First-principles data

| Crystal | Case | Theory | Remark | Chemisorption or physisorption energy (negative if bound) [eV] |
|---|---|---|---|---|
| SiH2Cl2 adsorbed on Si-terminated IrSi(011) (axes b < a < c) precovered with 4.4 PF3 per nm² | surface cell area 1.57 nm² | r2SCAN+rVV10//rev-vdW-DF2 | the same calculation in rev-vdW-DF2 missed its lab check on clean surfaces | -0.37 |